Calculated properties

r²SCAN+rVV10 run on Pd25Ge9 (P-3), Si replacing Ge (8-fold site), substitution level 1/9 finished: density of states N(E) averaged over approximately EF ± 0.4 eV = 0.405 states/eV per atom
HSE06 run on RhCo (P3m1), Ni replacing Co (site 6 of 7), 14.3% Ni-doped finished: density of states N(E) averaged over approximately EF ± 0.4 eV = 0.495 states/eV per atom, spin polarization near the Fermi level = -33.31 %, net spin magnetization integrated over the cell = 21.61 μ_B, largest single-site spin moment (m_max) = 2.418 μ_B
TM run on Fe2O3 (R-3c), Be substituting for Fe, 25% Be finished: density of states N(E) averaged over approximately EF ± 0.4 eV = 0.368 states/eV per atom, spin polarization near the Fermi level = -95.34 %, net spin magnetization integrated over the cell = 4 μ_B, largest single-site spin moment (m_max) = 1.297 μ_B
HSE06 run on Be2Sn2P2BiSb (P1) finished: mixing energy relative to BeSnPBi and BeSnPSb in the Cc structure = 1.166 meV per atom